orthorhombic Al₉MoNbTa (Fmm2, No. 42) / r2SCAN-L / N(E) within ~0.4 eV of E_F: 0.316 states/eV per atom